{"formula": "BaSr2Ca3Mg6", "sg": "C2/m", "xc": "PBEsol", "longitudinal sound speed in the polycrystalline material [km s⁻¹]": 4.031, "transverse sound velocity vt of the polycrystalline aggregate [km s⁻¹]": 2.281, "θD^el [K]": 234.7}
{"formula": "CsK2In2I5", "sg": "C2/m", "xc": "PBEsol", "longitudinal sound speed in the polycrystalline material [km s⁻¹]": 2.280, "transverse sound velocity vt of the polycrystalline aggregate [km s⁻¹]": 1.182, "θD^el [K]": 111.6}
{"formula": "RbK3Cl4F4", "sg": "Amm2", "xc": "PBEsol", "longitudinal sound speed in the polycrystalline material [km s⁻¹]": 3.629, "transverse sound velocity vt of the polycrystalline aggregate [km s⁻¹]": 1.809, "θD^el [K]": 214.6}
{"formula": "In2AgLiSe2S2", "sg": "C2", "xc": "PBEsol", "longitudinal sound speed in the polycrystalline material [km s⁻¹]": 3.683, "transverse sound velocity vt of the polycrystalline aggregate [km s⁻¹]": 1.778, "θD^el [K]": 204.3}
{"formula": "KSrMg4", "sg": "F-43m", "xc": "MACE-MPA-0 (machine-learned potential)", "longitudinal sound speed in the polycrystalline material [km s⁻¹]": 4.395, "transverse sound velocity vt of the polycrystalline aggregate [km s⁻¹]": 2.520, "θD^el [K]": 261.5}
{"formula": "IrTiP", "sg": "F-43m", "xc": "PET-OMAD-S (machine-learned potential)", "longitudinal sound speed in the polycrystalline material [km s⁻¹]": 5.243, "transverse sound velocity vt of the polycrystalline aggregate [km s⁻¹]": 2.453, "θD^el [K]": 327.6}
{"formula": "Ni10MoV", "sg": "P-1", "xc": "PBEsol", "longitudinal sound speed in the polycrystalline material [km s⁻¹]": 6.396, "transverse sound velocity vt of the polycrystalline aggregate [km s⁻¹]": 3.342, "θD^el [K]": 502.7}
{"formula": "TiCu3NaS4", "sg": "P-43m", "xc": "PET-OMat-S (machine-learned potential)", "longitudinal sound speed in the polycrystalline material [km s⁻¹]": 4.680, "transverse sound velocity vt of the polycrystalline aggregate [km s⁻¹]": 2.250, "θD^el [K]": 277.6}
{"formula": "In2ZrHfSc4", "sg": "I4/mmm", "xc": "PBEsol", "longitudinal sound speed in the polycrystalline material [km s⁻¹]": 4.626, "transverse sound velocity vt of the polycrystalline aggregate [km s⁻¹]": 2.606, "θD^el [K]": 307.4}
{"formula": "CuWTi2", "sg": "Fm-3m", "xc": "PET-OMat-S (machine-learned potential)", "longitudinal sound speed in the polycrystalline material [km s⁻¹]": 4.831, "transverse sound velocity vt of the polycrystalline aggregate [km s⁻¹]": 2.393, "θD^el [K]": 322.8}
{"formula": "L12 SnPd3", "xc": "PBEsol", "longitudinal sound speed in the polycrystalline material [km s⁻¹]": 4.819, "transverse sound velocity vt of the polycrystalline aggregate [km s⁻¹]": 2.409, "θD^el [K]": 321.3}
{"formula": "MnFe2Ni", "sg": "I4/mmm", "xc": "PBEsol", "remark": "doubtful", "longitudinal sound speed in the polycrystalline material [km s⁻¹]": 6.438, "transverse sound velocity vt of the polycrystalline aggregate [km s⁻¹]": 3.784, "θD^el [K]": 567.2}